Crystal & System & Method & Remark & E$_a$ (from the adsorbed state) [eV] & Barrier height relative to the separated reactants [eV] & Overall activation energy (maximum energy rise from any state to any later state, desorption included) [eV] \\
\hline
F-terminated α-quartz SiO$_2$(0001) (9.7 F/nm²) & etch step (*O)SiF3 + ClF3(g) → *OClF2 + SiF4(g) (ClF3 breaking the last Si-O back bond; once the site has reacted with 1 HF), A$_{cell}$ = 1.44 nm² & HSE06-D3(BJ)//r2SCAN+rVV10 & r2SCAN+rVV10 missed its lab check on barriers; a higher saddle may lie on the way; a lower path may exist; the saddle covers only a later part of the step & 1.92 & 1.74 & 1.92 \\